Computed values

- olivine-type Al2BeO4: r²SCAN crystallographic density Dx 3.71 g cm⁻³, E_hull (compound itself excluded from the hull) -16 meV atom⁻¹, cohesive energy Ec 6.42 eV/atom; vs observed: density = 3.69 g/cm³ (chrysoberyl, X-ray density from cell)
- LiSc2CCl2 (space group P-3m1), face: (0 0 1): r²SCAN contribution of {0001} to the surface area of the equilibrium crystal shape (ECS) 34 %